First-principles data

* Pb2Be4O7 [P63mc]: r²SCAN formation energy -2.2 eV per atom
* TaWMo2 [Fm-3m]: r²SCAN formation energy -0.1 eV per atom
* FeTe₂ [Pa-3, no. 205]: r²SCAN formation energy 0.0 eV per atom; vs lab value: FeTe2 (Pnnm): formation enthalpy = -17.2 kcal/mol (298 K)
* NaMgScWN₄ [Pc, no. 7]: r²SCAN formation energy -1.1 eV per atom
* IrAlSi [Aea2, no. 41]: r²SCAN formation energy -0.8 eV per atom
* Mg₂Ti₂WN₅ [P6₃/mmc, no. 194]: r²SCAN formation energy -1.4 eV per atom
* (SF₃)(BF₄) [P2₁3, no. 198]: r²SCAN+rVV10 formation energy -2.4 eV per atom; vs lab value: (SF3)(BF4) (phase not stated): formation enthalpy = -2025 kJ/mol (298 K)
* HfTiN₂ [P6₃/mmc, no. 194]: r²SCAN formation energy -1.9 eV per atom
* vaterite LuBO₃ [C2/c, no. 15]: PBE0 formation energy -3.2 eV per atom
* GaP [P63/mmc]: r²SCAN formation energy 0.0 eV per atom; vs lab value: GaP (F-43m): formation enthalpy = -101 kJ/mol
* ilmenite-type CuVO₃ [R-3, no. 148]: r²SCAN+U formation energy -1.8 eV per atom
* W3NiZn2C [Fd-3m]: r²SCAN formation energy 0.0 eV per atom